Task: estimate the r2SCAN with a full core hole result for an O atom (of a hydroxyl; neighbours Zn at 2.02 Å (which has 4 O), Zn at 2.09 Å (4 O), In at 2.33 Å (6 O); H at 0.967 Å; 0.97 Å from the defect) at interstitial H (charge +1; as a hydroxyl; nearest metals Zn at 2.4 Å, Zn at 2.5 Å, Zn at 2.5 Å, In at 2.8 Å and Zn at 2.9 Å) in amorphous In-Zn oxide (In:Zn = 2:1) (remark: such values missed their lab check; a learned potential made the glass).
Answer: oxygen K-edge absorption threshold shift ΔE relative to the same atom in the absence of the defect 1.01 eV and centre-of-gravity shift of the O K-edge absorption spectrum with respect to the same atom in the defect-free cell 0.81 eV

Q: What does PBE0-D3(BJ)/SMD//B3LYP-D4 give for the aqueous cleavage of the Si-Ge bond of Si(OH)2F-GeH3 (a cluster model of SiGe) by OH⁻ (3 further explicit waters, etchant at 1 mol/L, associative path) (remark: this method missed its lab check)?
A: The ΔG of the reactant complex vs. separated reactants (25 °C) is -25.0 kJ/mol, the Gibbs free energy of the first transition state (Si-O bond formation) relative to the separated reactants at 25 °C is 29.7 kJ/mol, the free-energy difference at 25 °C (first intermediate, an adduct, minus separated reactants) is -15.8 kJ/mol, the ΔG(isolated reactants → transition state 2) for cleavage of the Si–Ge bond at 25 °C is -10.9 kJ/mol, the G(INT2) − G(separated reactants) at 25 °C (bond broken, new group on the center) is -44.8 kJ/mol and the G(TS3, H transfer) − G(isolated reactants) at 25 °C is -30.5 kJ/mol.

Task: estimate the ωB97M-V/C-PCM//B3LYP-D4 result for the aqueous cleavage of the Si-N bond of Si(OH)F2-NHSiH3 (a cluster model of silicon nitride) by HF with HCl (3 further explicit waters, etchant at 1 mol/L, its parts already together, associative path) (remark: this method missed its lab check; no saddle was found, so a constrained structure stands in for it).
Answer: ΔG(isolated reactants → transition state 2) for cleavage of the Si–N bond at 25 °C -8.6 kJ/mol

Q: What does TASK on r2SCAN+rVV10 geometries give for HfS2 (P-3m1) with V on 4.17% of the Hf sites (6.2×10²⁰ cm⁻³) (bulk layered crystal, periodic array of neutral dopants, at the undoped r2SCAN+rVV10 lattice, no spin-orbit coupling) (remark: not checked against measurements; one dopant per cell can't show mixed charge states)?
A: The number of mobile carriers per dopant in the bands of the host is 0.00.

Q: What does BEEF-vdW on rev-vdW-DF2 geometries give for an ordered monolayer of the thiol C6HF5S (R-SH → RS* + ½ H2, R = pentafluorophenyl) on unfunctionalized NiAl(110) (molecules packed at 4.33 per nm², 2 to a cell) (remark: not checked against measurements)?
A: The ΔE_rxn per molecule (vs uncoated surface + gas, negative if favourable) is -0.91 eV and the work function of the bare surface is 4.89 eV.

Task: estimate the r2SCAN meta-GGA result for tetragonal (P42/nmc) ZrO₂ co-doped with 12.5 at.% La and 6.25 at.% Mo (cation basis) (stress-free, Zr₂₆La₄Mo₂O₆₄ SQS supercell, one configuration) (remark: the same calculation in r2SCAN+rVV10 missed its lab check; the tetragonal cell is distorted, and is tetragonal only on average).
Answer: mean static relative permittivity at constant strain 37.9, smallest principal component of the clamped static dielectric tensor 23.0, intermediate principal component of the static permittivity tensor (clamped) 41.7 and highest principal component of the static clamped-strain permittivity 49.1

Q: What does harmonic transition-state theory on optB88-vdW//rev-vdW-DF2 give for (CH₃)₂NNH₂(a) → CH₃N(CH₂)NH₂(a) + H(a) on Ru(0001) precovered with 0.6 p-cymene/nm² (1.59 nm² cell, cymene: p-cymene) (remark: the same calculation in rev-vdW-DF2 missed its lab check on clean surfaces' barriers; may be too fast, as any rise to the separated fragments isn't counted)?
A: The log10 of the forward rate coefficient in s⁻¹ at 200 °C is 6.6, the log10 of the forward rate coefficient in s⁻¹ at 300 °C is 7.7 and the log10 of the forward rate coefficient in s⁻¹ at 400 °C is 8.4.

Q: What does r2SCAN meta-GGA give for Mg on Hf's site in HfO2 [Pca21] (net spin 1 μB at charge -1 and 0 μB at charge -2) (remark: one charge is never the lowest (negative U); from an extrapolated curve; such values missed their lab check)?
A: The lattice relaxation energy in charge state -1, starting from the relaxed structure of charge state -2 is 0.83 eV and the HR factor, q = -1, starting at the q = -2 geometry is 24.

Task: estimate the optB88-vdW//rev-vdW-DF2 result for SiH2I adsorbed on Si-terminated CoSi2(111) precovered with 2.7 Me-amd per nm² (1.49 nm² cell, Me-amd: N,N'-dimethylacetamidinate) (remark: the same calculation in rev-vdW-DF2 missed its lab check on clean surfaces; an adsorbed state may be short-lived; the layer has a lower arrangement that the search missed; the clean surface's cell may differ in width).
Answer: ΔE_ads relative to the clean surface (positive = weaker adsorption) -0.34 eV

Task: estimate the TASK result for Mg on Ga's site near the interface of amorphous SiO2 on amorphous InGaZnO4 (model 2) (3.9 Å into the amorphous InGaZnO4 from interface 1) (remark: one site in one model; a metastable level in HSE06; involves a charge at which the stack's own anions bond to each other; the same calculation in HSE06 missed its lab check).
Answer: thermodynamic transition level ε(+1/0) relative to the valence band maximum of amorphous InGaZnO₄ 0.44 eV

Q: What does r2SCAN meta-GGA give for an O vacancy with added 2 F near the interface of Al2O3 on As-terminated In0.5Ga0.5As(001) (1.0 Å into the amorphous Al2O3 from interface 1, the upper As-terminated (001) face of In0.5Ga0.5As against Al2O3) (remark: one site in one model; shallow levels aren't counted)?
A: The lowest-energy charge state over the entire In₀.₅Ga₀.₅As bandgap is 0.00 e.

Q: What does ωB97X-D3(BJ) give for the gas-phase abstraction Ru(cymene)(chd) + OH → Ru(cyclo[C(CH(CH2)(CH3))CHCHC(CH3)CHCH])(chd) + H2O (chd: 1,3-cyclohexadiene, cymene: p-cymene)?
A: The Δ_rS(298 K, 1 bar) is 14.5 J/(mol K) and the zero-point vibrational energy contribution to the heat of reaction is -6.0 kJ/mol.

Q: What does DFT (PBEsol) give for a single indium adatom at an A-type step, with its square microfacet, on Pt(111) (remark: the same calculation in r2SCAN+rVV10 missed its lab check on metal adatoms)?
A: The E_ads(step foot) relative to the gas-phase atom (negative = exothermic) is -4.817 eV.

Q: What does rev-vdW-DF2 give for a van der Waals bilayer of MoSSe in AbA BcB registry with the S sides of its two S-Mo-Se layers facing each other (anion sites in capitals, lowest plane first, at a biaxial strain of +4%) (remark: not checked against measurements; sensitive to the choice of valence shells)?
A: The spacing of the atomic planes bounding the van der Waals gap is 2.918 angstrom.

Task: estimate the r2SCAN+rVV10//rev-vdW-DF2 result for the reaction HfCp2* → Hf(Cp)* + (Cp)* on Hf/N-terminated HfN(100) (remark: this method puts whole depositions too far uphill).
Answer: energy change of the surface reaction, each species adsorbed on its own 0.14 eV

Q: What does PBEsol on HSE06 geometries give for Cr at a substitutional site (Cr_C) in diamond (carbon) (charge 0, spin 1, about Td symmetry, nucleus: C with 4 C at 1.54 to 1.55 Å, 4.38 Å from the atom with the most spin, mean of 12 alike)?
A: The ¹³C Fermi contact term a is 0.43 MHz, the ¹³C anisotropic hyperfine parameter b (A∥ = a + 2b) is 0.23 MHz and the site spin magnetisation (Voronoi-cell integration) is 0.000 electrons.

Q: What does DFT-LDA give for a HfSSe (Se-Hf-S from the bottom) on HfS₂ bilayer midway between AbC AbC and AbC BcA stacking (site order bottom to top, uppercase = anion, coherently strained layers) (remark: not checked against measurements)?
A: The relative energy with respect to AbC AbC stacking is 33.75 meV per unit cell, the spacing of the atomic planes bounding the van der Waals gap is 3.021 angstrom and the dipole potential step (upper vacuum relative to lower vacuum) is 59.3 mV.

Task: estimate the DFT-LDA result for nonpolar orthorhombic Pbcn HfO₂ co-doped with 3.12% La on the cation sublattice and 1.56% H on the anion sublattice (stress-free, Hf₃₁LaO₆₃H SQS supercell, one configuration) (remark: not checked against measurements).
Answer: ΔE relative to the polar Pca2_1 phase 122.4 meV per formula unit

Task: estimate the r2SCAN meta-GGA result for an In atom (bonded to 5 O; 3.55 Å from the defect) at an O vacancy holding one H (charge +1; as H on metal; the missing O was bonded to 2 In and 2 Zn; nearest metals Zn at 1.8 Å, In at 2.2 Å, In at 2.2 Å, Zn at 2.9 Å and Zn at 3.5 Å) in a-In–Ga–Zn–O with cation ratio In:Ga:Zn = 5:1:3 (remark: such values missed their lab check, which had only other elements; a learned potential made the glass).
Answer: C_Q (e²qQ/h) of ¹¹⁵In -158 MHz and η (EFG) 0.79

Q: What does r2SCAN+rVV10 give for WS₂ (tungsten disulfide) [P6₃/mmc, No. 194] (2H, tensile loading ∥ [2-1-10], uniaxial stress state) (remark: the structure may change to another form before the highest stress)?
A: The strain perpendicular to both the pulling direction and [0001] at 17.2% axial extension is -5.7 %, the strain perpendicular to both the pulling direction and [0001] at 17.5% axial extension is -5.9 %, the strain perpendicular to both the pulling direction and [0001] at 17.8% axial extension is -5.9 %, the strain perpendicular to both the pulling direction and [0001] at 18.1% axial extension is -6.1 %, the strain perpendicular to both the pulling direction and [0001] at 18.8% axial extension is -6.3 % and the strain perpendicular to both the pulling direction and [0001] at 19.4% axial extension is -6.8 %.

Task: estimate the r2SCAN with HSE06 band edges + a polaron self-interaction correction result for Ta at an interstitial site (Taᵢ) in Si₂CN₄ (silicon carbodiimide nitride) [Aea2, No. 41] (remark: a lower state may be missing; such peaks were too low in GaN).
Answer: E_em (radiative e⁻ capture, initial charge 0) 1.95 eV

Q: What does HSE06 hybrid DFT give for a Ge dangling-bond defect (three Si nearest neighbors) near the interface of SiO₂ with (001)-oriented relaxed Si₀.₇₅Ge₀.₂₅ (0.5 Å into the Si0.75Ge0.25 from interface 2, total charge 0, reaction: Ge• + HF → Ge-F + H) (remark: one path at one site in one model; not checked against measurements)?
A: The IS energy referenced to the separated reactants, neutral dangling bond and gas-phase HF is -0.16 eV, the saddle-point energy relative to the neutral dangling bond and HF at infinite separation is 1.97 eV, the relative energy of the final state (zero: separated neutral dangling bond and HF gas molecule) is 1.48 eV and the E(separated products) − E(separated reactants) is 1.42 eV.

Q: What does LAK ΔSCF on r2SCAN geometries give for an In atom (with a share of the trapped electrons; neighbours O at 2.10, 2.21, 2.22 and 2.64 Å; nearest metal Zn at 2.60 Å; 1.75 Å from the defect) at an O vacancy with one H 3.1 Å away (charge -1; as H on metal; the missing O was bonded to 2 Ga and 1 Zn; the metals nearest to the vacant site are In at 1.8 Å, Zn at 2.1 Å, Ga at 2.7 Å, In at 3.0 Å and Ga at 3.1 Å) in a-In–Ga–Zn–O with cation ratio In:Ga:Zn = 1:1:2 (remark: not checked against measurements; a learned potential made the glass; it may ionize in a larger cell; metals trap two of the electrons, and in HSE06 such forms are almost never as stable as charge +1; without the cell's charged background, about 0.2 eV higher per unit of positive charge)?
A: The In 3d XPS binding energy shift vs. the mean over In atoms in the defect-free film is -0.65 eV.

Task: estimate the r2SCAN+rVV10 result for an ordered monolayer of NbOI₂-type NbOClBr with alternating Cl and Br bridges whose metals pair up across Cl (optimized from a polar starting geometry) (remark: not checked against measurements).
Answer: shortest Nb–O interatomic distance for Nb with 6 neighbours 1.82 angstrom, maximum Nb-O distance for Nb with 6 neighbors 2.05 angstrom, d(Nb–Cl) for 6-fold coordinated Nb 2.45 angstrom and d(Nb–Br) for 6-fold coordinated Nb 2.68 angstrom